DFT results

breakdown of Zn(C2H5)2* into Zn(C2H5)* and C2H5* on an Mo(110) surface carrying a preadsorbed F layer of 10.7 atoms per nm², 1.12 nm² cell; optB88-vdW//rev-vdW-DF2 (remark: the same calculation in rev-vdW-DF2 missed its lab check on clean surfaces' barriers; the layer has a lower arrangement that the search missed; the layer rearranges into a higher form than its reference, and a lower one may exist; no saddle, as the path falls straight to the products); E_a,app along the proposed path (gas-phase reactant as reference): -1.37 eV
the reaction SiH4* → SiH3* + H* on Ru(10-15); optB88-vdW//rev-vdW-DF2 (remark: the same calculation in rev-vdW-DF2 missed its lab check; it probably has a faster way to split; no saddle, as the path falls straight to the products; a reactant or product has no intact minimum); E_a,app along the proposed path (gas-phase reactant as reference): -2.51 eV